Calculated properties

Within Boltzmann transport at a constant relaxation time (r²SCAN's bands fitted to HSE06's, with spin-orbit coupling), cubic MgNa$_{2}$H$_{4}$ (Fd-3m) (temperature: 600, bands: hse06, doping: 21) is found to have a thermopower at 600 K for electron doping of 10²¹ cm⁻³ within the constant scattering time approximation of -81 uV/K, an electron transport effective mass at 600 K and a carrier density of 10²¹ cm⁻³ of 0.68 m₀, an electron complexity factor at 600 K and n = 10²¹ cm⁻³ of 3.0, a maximum n-type power factor at 600 K (τ = 10 fs) of 8.8 μW/(cm K²), a maximum n-type power factor along the best axis at 600 K (τ = 10 fs) of 8.8 μW/(cm K²) and a best-to-worst-axis S²σ ratio at 600 K, at the electron concentration that maximises the best-axis S²σ of 1.0. Within a constant relaxation time in r²SCAN with spin-orbit coupling, zuktamrurite (FeP$_{2}$) (temperature: 600, doping: 21) is found to have a thermopower at 600 K for electron doping of 10²¹ cm⁻³ within the constant scattering time approximation of -127 uV/K and a Seebeck coefficient at 600 K and a hole concentration of 10²¹ cm⁻³ in the constant relaxation time approximation of 254 uV/K. CuCl (P42/ncm) (temperature: 600, doping: 21) was studied in a constant relaxation time in r²SCAN with spin-orbit coupling, where its thermopower at 600 K for electron doping of 10²¹ cm⁻³ within the constant scattering time approximation equals -52 uV/K and its Seebeck coefficient at 600 K and a hole concentration of 10²¹ cm⁻³ in the constant relaxation time approximation equals 159 uV/K. Within a constant relaxation time in r²SCAN with spin-orbit coupling, cubic TiLi$_{3}$KSe$_{4}$ (P-43m) (temperature: 600, doping: 21) is found to have a thermopower at 600 K for electron doping of 10²¹ cm⁻³ within the constant scattering time approximation of -175 uV/K and a Seebeck coefficient at 600 K and a hole concentration of 10²¹ cm⁻³ in the constant relaxation time approximation of 165 uV/K.